DFT results

Formula & System & Method & Length of the newly formed Ni–H bond in the first product [Å] & Mayer bond order of the new Ni-H bond in the first product & Hirshfeld charge of Ni in the first product [e] & Length of the new boron–nitrogen bond in the second reaction product [Å] & B–N Mayer bond order in the second product (new bond) & Partial atomic charge of boron in the second product (Hirshfeld method) [e] \\
\hline
gas-phase ligand exchange Ni(Me-amd)2 + BH3 → NiH(Me-amd) + BH2N(C(CH3)(NCH3))(CH3) & Me-amd: N,N'-dimethylacetamidinate & ωB97X-D3(BJ) & 1.54 & 0.98 & 0.29 & 1.60 & 1.62 & 0.03 \\